Computed values

## the reaction SiCl2I* → SiClI* + Cl* on Ni-terminated δ-Ni2Si(100) (axes b < a < c)
harmonic transition-state theory on optB88-vdW//rev-vdW-DF2 results
remark: the same calculation in rev-vdW-DF2 missed its lab check on barriers; a bond is so stretched that an adsorbate may be little more than its pieces
decadic logarithm of the forward rate coefficient in s⁻¹ at 200 °C: 9.1
decadic logarithm of the forward rate coefficient in s⁻¹ at 300 °C: 9.8
decadic logarithm of the forward rate coefficient in s⁻¹ at 400 °C: 10.3

## gas-phase ion-pair formation e⁻ + IrCp(PMe3) → Ir(PMe3)⁺ + Cp⁻ + e⁻
r²SCAN-D4//ωB97X-D3(BJ) results
remark: not checked against measurements
thermodynamic threshold energy at 0 K: 8.11 eV